Simulation summary

[r2SCAN on HSE06 geometries] wurtzite ZnO, Os atom occupying a Zn lattice site (Os(Zn)), charge +3, spin 1/2, about Cs symmetry, nucleus: O with 1 Os at 1.79 Å and 2 Zn at 2.16 Å, 1.79 Å from the atom with the most spin: ¹⁷O NQCC = 4.22 MHz, atomic spin population (Voronoi partitioning) = 0.142 electrons
[r2SCAN+rVV10 on rescaled rev-vdW-DF2 geometries] Zr in place of one Si atom 5.1 Å below the Si/Ti-terminated Ti5Si3(0001) surface (remark: the same calculation in rev-vdW-DF2 missed its lab check on pure metals; the slab may have a lower magnetic state): substitution energy of Zr for Si relative to bulk Zr and bulk Si = 4.18 eV
[DFT-PBEsol] single Co atom adsorbed on Ru(10-10) (remark: the same calculation in r2SCAN+rVV10 missed its lab check on barriers): E_d (hopping, easiest direction) = 0.412 eV, ΔE_hop, second easiest direction = 1.052 eV
[r2SCAN ΔSCF on HSE06 geometries] SiO2 on Si3N4, N atom (bonded to 1 B at 1.50 Å and 2 Si at 1.75 to 1.78 Å; bonded to the added B; 5.2 Å into the amorphous Si3N4 from the interface) at a Si dangling bond (backed by three N) with B in place of the Si (charge 0; 6.6 Å into the amorphous Si3N4 from the interface) in a stack (remark: atoms' shifts narrowly missed their lab check; one small model of the interface): N 1s binding energy shift relative to the average inside the defect-free amorphous Si3N4 = 0.27 eV
[r2SCAN+rVV10//rev-vdW-DF2] an adlayer of BH on Ir(100), 1.19 nm² cell: average formation energy per adsorbate at a coverage of 0.8 nm⁻², relative to gas-phase BH3 and H2 = -2.86 eV, average formation energy per adsorbate at a coverage of 2.5 nm⁻², relative to gas-phase BH3 and H2 = -2.87 eV, average formation energy per adsorbate at a coverage of 5.0 nm⁻², relative to gas-phase BH3 and H2 = -2.87 eV, average formation energy per adsorbate at a coverage of 7.6 nm⁻², relative to gas-phase BH3 and H2 = -2.79 eV, average formation energy per adsorbate at a coverage of 10.1 nm⁻², relative to gas-phase BH3 and H2 = -2.62 eV, average formation energy per adsorbate at a coverage of 13.4 nm⁻², relative to gas-phase BH3 and H2 = -2.45 eV
[DFT-HSE06] m-ZrO2, Al atom occupying a Zr lattice site complexed with a C atom occupying an O lattice site (Al(Zr)–C(O)), charge +2, spin 1/2, on the O site with 3 Zr at a mean 2.09 Å, about C1 symmetry, nucleus: Zr with 7 O at 2.08 to 2.30 Å, 3.21 Å from the atom with the most spin (remark: the isotropic part is numerically unsure by about 3 MHz; the isotropic part lacks core polarization): ⁹¹Zr isotropic hyperfine coupling constant = -23.0 MHz
[PBE0-D3(BJ)/SMD//B3LYP-D4] SiH2(SiH3)-H + H2O2 + HCl reaction in water oxidizing the Si-H bond (silicon cluster model), +3 explicit H2O, [preassociated etchant] = 1 M, one-step oxidation (remark: this method missed its lab check): Gibbs free energy barrier at 25 °C (largest rise from the reactants or any preceding minimum) = 121.4 kJ mol⁻¹, decadic logarithm of the Eyring–Polanyi rate per bond in s⁻¹ at 25 °C with the pre-formed etchant complex at 1 mol dm⁻³ = -8.5
[r2SCAN+rVV10] 3-atom Sb cluster adsorbed on H-passivated Si(100)-2×1, one H bonded to every dimer atom, best structure from the search, no reaction with the substrate (remark: this method missed its lab check; rests on an intact structure that is metastable against reacting with the surface): E_b = [n E_adatom/slab − E_cluster/slab − (n − 1) E_slab]/n = 1.65 eV, energy to remove one atom from the cluster as an isolated adatom = 2.30 eV, E_bind per atom, free-atom reference (positive = stable) = 1.87 eV